the aqueous equilibrium C6H5NO2 ⇌ C6H4NO2⁻ + H⁺ (ligand, in any protonation state: picolinate) was studied in ωB97M-V/SMD//B3LYP-D4 with 12 explicit outer waters (remark: the method's mean absolute error on like measurements is 1.1 log units), where its pKa at 25 °C equals 5.2 and its standard Gibbs energy of reaction at 25 °C equals 29.5 kJ/mol.
Within PBE0-D3(BJ)/SMD//B3LYP-D4 with no outer waters and a literature proton hydration energy, H⁺ release from aqueous [Mn(NO3)(H2O)5]⁺ to form dissolved [Mn(NO3)(OH)(H2O)4] (ligand, in any protonation state: nitrate) (remark: the same calculation in ωB97M-V/SMD missed its lab check; the method's mean absolute error on like measurements is 4.1 log units) is found to have a pKa at 25 °C of 12.1.
Within PBE0-D3(BJ)/SMD//B3LYP-D4 with 12 explicit outer waters, the aqueous equilibrium [RuF5(H2O)]²⁻ ⇌ [RuF5(OH)]³⁻ + H⁺ (remark: the same calculation in ωB97M-V/SMD missed its lab check; the method's mean absolute error on like measurements is 2.2 log units) is found to have a pKa at 25 °C of 9.6.
the aqueous acid–base equilibrium [MoO2Cl2(H2O)2] ⇌ H⁺ + [MoO2Cl2(OH)(H2O)]⁻ was studied in PBE0-D3(BJ)/SMD//B3LYP-D4 with no outer waters and a literature proton hydration energy (remark: the same calculation in ωB97M-V/SMD missed its lab check; the method's mean absolute error on like measurements is 4.1 log units), where its pKa at 25 °C equals 0.8.
Within r²SCAN-D4/SMD//B3LYP-D4 with 12 explicit outer waters, the aqueous acid–base equilibrium [Ru(OH)3(H2O)3] ⇌ H⁺ + [Ru(OH)4(H2O)2]⁻ (remark: the same calculation in ωB97M-V/SMD missed its lab check; the method's mean absolute error on like measurements is 2.6 log units) is found to have a pKa at 25 °C of 6.3.
Within ωB97M-V/SMD//B3LYP-D4 with 12 explicit outer waters, the acid–base equilibrium [Cr(NH3)4(H2O)2]³⁺ ⇌ H⁺ + [Cr(NH3)4(OH)(H2O)]²⁺ in aqueous medium (remark: this method missed its lab check; the method's mean absolute error on like measurements is 1.6 log units) is found to have a pKa at 25 °C of 2.2 and a standard Gibbs energy of reaction at 25 °C of 12.3 kJ/mol.
the dissociation of [WO2F2(OH)(H2O)]⁻ into [WO2F2(OH)2]²⁻ and H⁺ in water was studied in PBE0-D3(BJ)/SMD//B3LYP-D4 with no outer waters and a literature proton hydration energy (remark: the same calculation in ωB97M-V/SMD missed its lab check; the method's mean absolute error on like measurements is 4.1 log units), where its pKa at 25 °C equals 11.4.
the reaction [Fe(C2H7O7P2)(OH)(H2O)4]⁺ ⇌ [Fe(C2H6O7P2)(OH)(H2O)3] + H2O + H⁺ in aqueous solution (ligand, in any protonation state: 1-hydroxyethane-1,1-diphosphonate) was studied in ωB97M-V/C-PCM//B3LYP-D4 with no outer waters and a literature proton hydration energy (remark: the same calculation in ωB97M-V/SMD missed its lab check), where its pKa at 25 °C equals -7.9.
H2O uptake by the [Si(C2O4)(OH)3]⁻ anion in aqueous solution yielding the [Si(C2O4)(OH)4]²⁻ dianion and H⁺ (ligand, in any protonation state: oxalate) was studied in r²SCAN-D4/SMD//B3LYP-D4 with no outer waters and a literature proton hydration energy (remark: the same calculation in ωB97M-V/SMD missed its lab check; the method's mean absolute error on like measurements is 4.0 log units), where its pKa at 25 °C equals 13.8.
Within LC-ωPBE-D3(BJ)/SMD//B3LYP-D4 with no outer waters and a literature proton hydration energy, the aqueous equilibrium [VO2Cl(H2O)3] ⇌ [VO2Cl(OH)]⁻ + 2 H2O + H⁺ (remark: the same calculation in ωB97M-V/SMD missed its lab check; the method's mean absolute error on like measurements is 4.1 log units) is found to have a pKa at 25 °C of -5.8.
Within r²SCAN-D4/SMD//B3LYP-D4 with 12 explicit outer waters, the aqueous acid–base equilibrium [NbOF3(H2O)2] ⇌ H⁺ + [NbOF3(OH)(H2O)]⁻ (remark: the same calculation in ωB97M-V/SMD missed its lab check; the method's mean absolute error on like measurements is 2.6 log units) is found to have a pKa at 25 °C of 1.5.
the dissociation of [Pd(OH)3(H2O)]⁻ into [Pd(OH)4]²⁻ and H⁺ in water was studied in r²SCAN-D4/SMD//B3LYP-D4 with 12 explicit outer waters (remark: the same calculation in ωB97M-V/SMD missed its lab check; the method's mean absolute error on like measurements is 2.6 log units), where its pKa at 25 °C equals 10.0.
the aqueous acid–base equilibrium [TaO(OH)3(H2O)2] ⇌ H⁺ + [TaO(OH)4(H2O)]⁻ was studied in DLPNO-CCSD(T)/CBS//B3LYP-D4 plus ωB97M-V/SMD solvation with no outer waters and a literature proton hydration energy (remark: the same calculation in ωB97M-V/SMD missed its lab check; the method's mean absolute error on like measurements is 4.4 log units), where its pKa at 25 °C equals 7.6.
[Mn(C3H4N2)(H2O)5]2+ = [Mn(C3H4N2)(OH)(H2O)4]+ + H+ (aqueous) (ligand, in any protonation state: pyrazole) was studied in ωB97M-V/SMD//B3LYP-D4 with 12 explicit outer waters (remark: this method missed its lab check; the method's mean absolute error on like measurements is 1.6 log units), where its pKa at 25 °C equals 9.0 and its standard Gibbs energy of reaction at 25 °C equals 51.3 kJ/mol.
the dissociation equilibrium [Zn(C3H4N2)(H2O)5]²⁺ ⇄ H⁺ + [Zn(C3H4N2)(OH)(H2O)3]⁺ + H2O in aqueous medium (ligand, in any protonation state: pyrazole) was studied in PBE0-D3(BJ)/SMD//B3LYP-D4 with no outer waters and a literature proton hydration energy (remark: the same calculation in ωB97M-V/SMD missed its lab check; the method's mean absolute error on like measurements is 4.1 log units), where its pKa at 25 °C equals 8.8.
the aqueous acid–base equilibrium [MoO2(C4H5O6)(OH)(H2O)] ⇌ H⁺ + [MoO2(C4H4O6)(OH)(H2O)]⁻ (ligand, in any protonation state: L-tartrate) was studied in ωB97M-V/SMD//B3LYP-D4 with 12 explicit outer waters (remark: this method missed its lab check; the method's mean absolute error on like measurements is 1.6 log units), where its pKa at 25 °C equals 3.9 and its standard Gibbs energy of reaction at 25 °C equals 22.2 kJ/mol.
H⁺ release from aqueous [Ni(C2H4NO2)(H2O)4]⁺ to form dissolved [Ni(C2H4NO2)(OH)(H2O)3] (ligand, in any protonation state: glycinate) was studied in ωB97M-V/SMD//B3LYP-D4 with 12 explicit outer waters (remark: this method missed its lab check; the method's mean absolute error on like measurements is 1.6 log units), where its pKa at 25 °C equals 10.4 and its standard Gibbs energy of reaction at 25 °C equals 59.3 kJ/mol.
H⁺ release by C6H19N4⁺ in water to form its conjugate base C6H18N4 (ligand, in any protonation state: triethylenetetramine) was studied in ωB97M-V/SMD//B3LYP-D4 with 12 explicit outer waters (remark: the method's mean absolute error on like measurements is 1.1 log units), where its pKa at 25 °C equals 10.2 and its standard Gibbs energy of reaction at 25 °C equals 58.2 kJ/mol.
Within r²SCAN-D4/SMD//B3LYP-D4 with 12 explicit outer waters, the aqueous equilibrium [Ag(OH)(H2O)] ⇌ [Ag(OH)2]⁻ + H⁺ (remark: the same calculation in ωB97M-V/SMD missed its lab check; the method's mean absolute error on like measurements is 2.6 log units) is found to have a pKa at 25 °C of 7.9.
the aqueous equilibrium [SiF3(OH)(H2O)] ⇌ [SiF3(OH)2]⁻ + H⁺ was studied in ωB97M-V/SMD//B3LYP-D4 with no outer waters and a literature proton hydration energy (remark: this method missed its lab check; the method's mean absolute error on like measurements is 4.1 log units), where its pKa at 25 °C equals -4.2 and its standard Gibbs energy of reaction at 25 °C equals -23.8 kJ/mol.
Within PBE0-D3(BJ)/SMD//B3LYP-D4 with no outer waters and a literature proton hydration energy, the aqueous acid–base equilibrium [PtCl2(OH)2(H2O)2] ⇌ H⁺ + [PtCl2(OH)3(H2O)]⁻ (remark: the same calculation in ωB97M-V/SMD missed its lab check; the method's mean absolute error on like measurements is 4.1 log units) is found to have a pKa at 25 °C of 4.1.
Within r²SCAN-D4/SMD//B3LYP-D4 with no outer waters and a literature proton hydration energy, H⁺ release from aqueous [Fe(C3H2O4)(H2O)4]⁺ to form dissolved [Fe(C3H2O4)(OH)(H2O)3] (ligand, in any protonation state: malonate) (remark: the same calculation in ωB97M-V/SMD missed its lab check; the method's mean absolute error on like measurements is 4.0 log units) is found to have a pKa at 25 °C of 0.9.
Within LC-ωPBE-D3(BJ)/SMD//B3LYP-D4 with no outer waters and a literature proton hydration energy, [Ru(NH3)(H2O)5]2+ = [Ru(NH3)(OH)(H2O)4]+ + H+ (aqueous) (remark: the same calculation in ωB97M-V/SMD missed its lab check; the method's mean absolute error on like measurements is 4.1 log units) is found to have a pKa at 25 °C of 12.9.
the aqueous equilibrium [Ge(C4H4O6)(OH)3(H2O)]⁻ ⇌ [Ge(C4H3O6)(OH)3]²⁻ + H2O + H⁺ (ligand, in any protonation state: L-tartrate) was studied in ωB97M-V/C-PCM//B3LYP-D4 with no outer waters and a literature proton hydration energy (remark: the same calculation in ωB97M-V/SMD missed its lab check), where its pKa at 25 °C equals 2.5.